DFT results

| crystal | symmetry | system | theory | remark | Griffith mode-I fracture toughness (lowest over the crack front's directions) [MPa m^0.5] | Griffith mode-I fracture toughness (highest over the crack front's directions) [MPa m^0.5] |
|---|---|---|---|---|---|---|
| TiSi2 | P6222 | cleavage on the (01-12) plane, C40 structure | DFT (r2SCAN) | this method missed its lab check; r2SCAN probably overstates the clean faces' magnetism; leaves out plastic flow and lattice trapping | 1.09 | 1.13 |